Computed values

tetragonal triuranium silicide by DFT-PBE → net spin moment 0.00 Bohr magnetons per atom
Rb2CoH5 (P4/mmm) by DFT-r2SCAN → formation energy -0.18 eV atom⁻¹
CrBa₃Te₅ (P6₃/mcm, No. 193) by r²SCAN+rVV10 → highest magnetic moment on any atom 3.23 Bohr magnetons, magnetization 0.00 T, magnitude of the spin polarization at the Fermi level 0.0 %, FM stabilisation energy against the most favourable competing order -3 meV per magnetic atom
EuLiO₂ (P2₁/c, No. 14) by DFT-PBEsol → f → unoccupied band transition energy within Hubbard-I 8.0 eV
Na3Lu3Te2O12 (P1) by DFT-HSE06 → theoretical minimum direct energy gap 5.37 eV, density ρ 7.02 g/cm^3, E_hull (compound itself excluded from the hull) 1 meV/atom
KFeTi2O6 (Imm2) by DFT-r2SCAN → net spin moment 0.00 Bohr magnetons per atom
ScAsO4·2H2O (P21/c) by r²SCAN+rVV10 → theoretical band gap 5.29 eV
HfCu₂Li₂Se₄ (P4̄2m, No. 111) by DFT-PBE → theoretical minimum direct energy gap 1.82 eV
Ta2BeB6 (P6/mmm) by DFT-PBE → formation energy -0.39 eV atom⁻¹
NBT (R3̄, No. 148) by r²SCAN+rVV10 → atomic volume 13.2 Å³/atom
CsFeO2 (Cc) by PBE+U → atomic volume 19.1 Å³/atom
PbHgRh (P4/mbm, No. 127) by r²SCAN+rVV10 → modulus of rigidity (G) 38 GPa, E 100 GPa
NaHPO₃F (Cc, No. 9) by r²SCAN+rVV10 → density ρ 2.30 g/cm^3, E_hull (compound itself excluded from the hull) 27 meV/atom, cohesive energy (E_coh) 4.59 eV atom⁻¹
lithium bisulfide (P2₁3, No. 198) by DFT-r2SCAN → theoretical minimum direct energy gap 4.55 eV
Sn₃CdCa₅ (R3̄m, No. 166) by DFT-PBEsol → atomic volume 29.6 Å³/atom
GdCl3 (P63/m) by DFT-r2SCAN → highest magnetic moment on any atom 6.98 Bohr magnetons, magnetization 0.83 T, FM stabilisation energy against the most favourable competing order 0.0 meV per magnetic atom; vs experiment: saturation magnetisation = 0.845 T (maximum (low-temperature limit) value)